| Crystal | System | Theory | Remark | Initial-state Zn 1s binding-energy shift (relative to its element's mean in the defect-free film) [eV] | Initial-state Zn 1s binding-energy shift (relative to the same atom without the defect) [eV] |
|---|---|---|---|---|---|
| amorphous InGaZnO4 of low density (4.75 g/cm³) | Zn atom (bonded to 3 O; to 4 O without the defect; 2.56 Å from the defect) at an O vacancy (charge 0; the missing O was bonded to 1 In and 2 Zn; nearest metals In at 2.0 Å, Zn at 2.2 Å, Zn at 2.6 Å, Ga at 3.1 Å and Ga at 3.3 Å) | DFT (r2SCAN) | not checked against measurements; a learned potential made the glass; includes a lasting rearrangement of the glass; with the core hole its sign may differ | 0.75 | 0.88 |